Calculated properties

With RPBE//rev-vdW-DF2, we obtain for the reaction PO* → O* + P* on Al-terminated RuAl(100) (remark: not checked against measurements) an energy change of the surface reaction, each species adsorbed on its own of -0.94 eV.
Calculations on an ordered monolayer of the thiol C12H23F3S (R-SH → RS* + ½ H2, R = 12,12,12-trifluorododecyl) on bare Mo(110) (4.77 molecules per nm², 1 per cell) with rev-vdW-DF2 yield a n(gauche) for the tail bonds of 0 per cell, an average number of molecule–surface bonds of 4 per molecule and an average distance from the adsorbate's S to the surface Mo atoms it is bonded to of 2.59 Å.
With r2SCAN+rVV10, we obtain for octafluorocyclobutane adsorbed on bare W(110) (coverage 0.88 per nm², intact) an energy cost of deforming the surface to its adsorbed geometry of 0.00 eV, a ΔE_def of the adsorbate of 0.01 eV, an interaction energy of the strained adsorbate and surface in the distortion/interaction analysis of -0.42 eV and a ΔEc,nl on adsorption (nonlocal dispersion term) of -0.35 eV.
Calculations on bis(ethylcyclopentadienyl)ruthenium adsorbed on a full inhibitor layer of pivalic acid (bound by tBuCOOH → C5H9O2* + ½ H2; 3.8 per nm²), less one molecule per cell, on bare Ru(0001) (1.57 nm² cell) with r2SCAN+rVV10 (remark: the inhibitors move aside, over an unknown barrier) yield a min. d(H···H) between adsorbate and inhibitor of 2.13 Å, a precursor Ru height above the top non-hydrogen atom of the undisturbed layer of 2.3 Å and a Bader net charge of the adsorbate of 0.01 e.
With ωB97M-V//r2SCAN+rVV10 with a CCSD(T) cluster correction, we obtain for the etch step (*Si)SiCl3 → *SiCl + SiCl2(g) (SiCl2 leaving; once the site has reacted with 2 Cl2) on Si(100)-(2×1), with one Cl on each dimer atom (1.18 nm² cell) (remark: r2SCAN+rVV10 missed its lab check on barriers; includes the strain of a crowded layer) an E_act of 1.09 eV, a reverse activation energy from the adsorbed products of 0.37 eV and an overall energy barrier, desorption included (largest energy rise from any state to any later state) of 1.09 eV.
Calculations on the reaction Co(CH2CHCH2)(CO)3(gas) + 1/2 H2(gas) ⟶ Co(solid) + 3/2 C2H4(gas) + 3 CO(gas) with r2SCAN+rVV10//rev-vdW-DF2 (remark: this method missed its lab check, putting depositions too far uphill) yield a ΔEel for the reaction of 2.71 eV, a Gibbs free energy change at 200 °C for gaseous reactants and products each at 1 bar of 0.44 eV, a Gibbs free energy change at 300 °C for gaseous reactants and products each at 1 bar of -0.01 eV and a Gibbs free energy change at 400 °C for gaseous reactants and products each at 1 bar of -0.44 eV.
Calculations on the surface reaction CH3F_ads → CH3_ads + F_ads on NiSi(111), Ni/Si termination with harmonic transition-state theory on rev-vdW-DF2 (remark: this method missed its lab check on barriers; a structure isn't fully relaxed) yield a log10(kf/s⁻¹) at 200 °C of 8.3, a log10(kf/s⁻¹) at 300 °C of 9.0, a log10(kf/s⁻¹) at 400 °C of 9.4, a lg(k_rev/s⁻¹) at 300 °C, site-normalised, unit coverages of -16.9 and a log₁₀ of the surface reaction probability per collision from the gas phase at 300 °C of -3.2.
With r2SCAN+rVV10, we obtain for In-doped layered hexagonal AlN (16.7% of cation sites, layers held flat) (in-plane lattice fixed to that of wurtzite (0001) at -1% biaxial strain, one Al40In8N48 special quasirandom structure) an effective coordination number of aluminum of 3.2, an average bond distance of Al to its bonded neighbors of 1.796 Å, an effective coordination number of indium of 3.5, an average bond distance of In to its bonded neighbors of 2.023 Å, an effective coordination number of nitrogen of 3.1 and an average bond distance of N to its bonded neighbors of 1.813 Å.
With DFT-HSE06, we obtain for the C-C pair (C(Si)–C(Si)) in beta-Si3N4 (space group P6_3/m, #176) (charge -1, spin 1/2, about C1 symmetry, nucleus: C with 3 N at 1.29 to 1.47 Å, part of the defect, 3.67 Å from the atom with the most spin) (remark: this charge is never the stable one) a smallest-magnitude principal value of the ¹³C hyperfine tensor of 0.21 MHz, an A(¹³C) principal value (second largest in magnitude) of 1.21 MHz, a largest-magnitude principal component of the carbon-13 HFC tensor of 10.5 MHz and a core-polarization contribution to the ¹³C isotropic hyperfine coupling constant of -4.14 MHz.
Calculations on a freestanding (100)-oriented antipolar Pbca ZrO2 thin film with a thickness of 7 cation layers (Miller indices referred to a 10.1 × 5.3 × 5.1 Å cell, clean surface) with r2SCAN+rVV10 (remark: not checked against measurements) yield an effective co-ordination number of cation layer 7, counting inwards from the face whose vacuum level is higher of 5.4.
Calculations on an O atom (bonded to 1 In and 2 Zn; 3.24 Å from the defect) at an O vacancy holding one H (charge +1; as H on metal; the missing O was bonded to 1 Ga and 2 Zn; nearest metals Ga at 1.8 Å, Zn at 1.9 Å, Zn at 2.3 Å, Zn at 2.6 Å and Ga at 3.3 Å) in amorphous phase of In-Ga-Zn-O with 1:3:6 cation stoichiometry with DFT-r2SCAN (remark: not checked against measurements; a learned potential made the glass; without the cell's charged background, about 0.2 eV higher per unit of positive charge; with the core hole its sign may differ) yield an initial-state O 1s binding energy relative to the average for oxygen in the defect-free film of 0.25 eV and an initial-state contribution to the O 1s binding energy shift, referenced to the same atom with no defect present of 0.04 eV.
With scalar-relativistic r2SCAN, we obtain for a neutral Be atom interacting with a neutral Rb atom in vacuum (lowest-lying state found, taken as positive with the positive pole at Rb) a dipole moment at a separation of 0.8 Å of 0.82 D, a dipole moment at a separation of 0.9 Å of 4.64 D, a dipole moment at a separation of 1 Å of 5.19 D, a dipole moment at a separation of 1.1 Å of 3.58 D, a dipole moment at a separation of 1.2 Å of 4.36 D and a dipole moment at a separation of 1.3 Å of 5.02 D.